Formula	Symmetry	Functional	Result
CaIrGaAl	C2/m	r²SCAN	mean Bader basin volume (Ca) 14.1 Å³; mean Bader basin volume (Ir) 33.2 Å³; mean Bader basin volume (Ga) 19.3 Å³; mean Bader basin volume (Al) 12.2 Å³
La2RhTe	P21/m	r2SCAN+rVV10	mean Bader basin volume (La) 23.5 Å³; mean Bader basin volume (Rh) 29.8 Å³; mean Bader basin volume (Te) 40.3 Å³
La2Zn2Ga	C2/m	r²SCAN	mean Bader basin volume (La) 24.7 Å³; mean Bader basin volume (Zn) 22.4 Å³; mean Bader basin volume (Ga) 25.7 Å³
mullite-type Bi2Ga4O9	-	r²SCAN	mean Bader basin volume (Bi) 20.9 Å³; mean Bader basin volume (Ga) 7.8 Å³; mean Bader basin volume (O) 13.6 Å³
FrSb2Te4	P-1	r2SCAN+rVV10	mean Bader basin volume (Fr) 42.1 Å³; mean Bader basin volume (Sb) 28.2 Å³; mean Bader basin volume (Te) 41.2 Å³
Mg2RhZn	Pm	r²SCAN	mean Bader basin volume (Mg) 5.9 Å³; mean Bader basin volume (Rh) 30.4 Å³; mean Bader basin volume (Zn) 21.0 Å³
LaMg8Cu4	I4/mmm	r²SCAN	mean Bader basin volume (La) 27.1 Å³; mean Bader basin volume (Mg) 9.4 Å³; mean Bader basin volume (Cu) 34.8 Å³
Ti3Rh4Zn	P4/mmm	r²SCAN	mean Bader basin volume (Ti) 9.2 Å³; mean Bader basin volume (Rh) 18.8 Å³; mean Bader basin volume (Zn) 11.7 Å³
Ti3CoIr2	P4/mmm	r²SCAN	mean Bader basin volume (Ti) 9.2 Å³; mean Bader basin volume (Co) 16.2 Å³; mean Bader basin volume (Ir) 21.2 Å³
LaPdCuAl5	Imm2	r²SCAN	mean Bader basin volume (La) 22.8 Å³; mean Bader basin volume (Pd) 32.9 Å³; mean Bader basin volume (Cu) 25.7 Å³; mean Bader basin volume (Al) 12.6 Å³
Li3TlPa4S12	Im-3	r²SCAN	mean Bader basin volume (Li) 4.4 Å³; mean Bader basin volume (Tl) 28.7 Å³; mean Bader basin volume (Pa) 18.8 Å³; mean Bader basin volume (S) 30.9 Å³
Sr2CrF6	P42/mnm	r2SCAN+U	mean Bader basin volume (Sr) 17.6 Å³; mean Bader basin volume (Cr) 11.0 Å³; mean Bader basin volume (F) 17.6 Å³
Mg6IrBi2	Immm	r2SCAN+rVV10	mean Bader basin volume (Mg) 8.2 Å³; mean Bader basin volume (Ir) 60.1 Å³; mean Bader basin volume (Bi) 57.8 Å³
CoMnO3	R-3	r2SCAN+U	mean Bader basin volume (Co) 8.9 Å³; mean Bader basin volume (Mn) 6.7 Å³; mean Bader basin volume (O) 11.0 Å³
AuCrGeS3	Cmcm	r²SCAN	mean Bader basin volume (Au) 22.9 Å³; mean Bader basin volume (Cr) 9.9 Å³; mean Bader basin volume (Ge) 15.6 Å³; mean Bader basin volume (S) 22.2 Å³
C15H16INO3	P21	r2SCAN+rVV10	mean Bader basin volume (C) 8.9 Å³; mean Bader basin volume (H) 6.4 Å³; mean Bader basin volume (O) 16.8 Å³; mean Bader basin volume (N) 10.9 Å³; mean Bader basin volume (I) 46.6 Å³